{"formula": "La₆AsP₂Sb₃", "sg": "C2/m", "xc": "PET-MAD-S 1.6 (machine-learned potential)", "VRH shear modulus G [GPa]": 37.33, "Young's modulus (Voigt–Reuss–Hill average) [GPa]": 91.11, "highest phonon frequency at q = 0 for the cell used in the calculation [cm⁻¹]": 206.6, "ΔH_mix relative to La₂AsSb (R-3m) and La₂PSb (R-3m) [meV atom⁻¹]": 0.423, "Poisson's ratio (Hill)": 0.220, "polycrystalline P-wave velocity [km s⁻¹]": 4.203}
{"formula": "vacancy-ordered double perovskite Rb₂SnCl₆", "case": "+1% uniaxial strain along [001]", "xc": "r2SCAN meta-GGA", "mass per unit volume [g/cc]": 3.152, "average nearest-neighbour interatomic distance [Å]": 2.702, "shortest Sn–neighbor distance in the first coordination shell [Å]": 2.446, "longest Sn–neighbour distance in the first coordination sphere [Å]": 2.452, "average transverse strain [%]": -0.321}